CaMnBiBr (Pmm2) | hybrid DFT (HSE06) (remark: not the ground state) | maximum spin magnetic moment on a single atom 4.569 μB
tetragonal La2RuAlO6 (P4/mmm, No. 123) | DFT (PBE) (remark: doubtful) | maximum spin magnetic moment on a single atom 0.000 μB
LaV2PbO6 (Cmmm) | PBE+U | maximum spin magnetic moment on a single atom 1.470 μB
Lu2Co2Al (Fdd2) | DFT (PBE) | maximum spin magnetic moment on a single atom 0.000 μB
orthorhombic Ca4Pd4NiAs5 (Cmcm, No. 63) | DFT (PBE) | maximum spin magnetic moment on a single atom 0.000 μB
cubic Ba2ZrMoO6 (Fm-3m, No. 225), -3.6% uniaxial deformation along [111], cell otherwise fixed | DFT-LDA (remark: doubtful) | maximum spin magnetic moment on a single atom 0.000 μB
rhombohedral RbNiP3O9 (R3, No. 146) | DFT (PBE) | maximum spin magnetic moment on a single atom 1.646 μB
tetragonal K2FeP2O7 (P-421m, No. 113) | PBE+U | maximum spin magnetic moment on a single atom 3.740 μB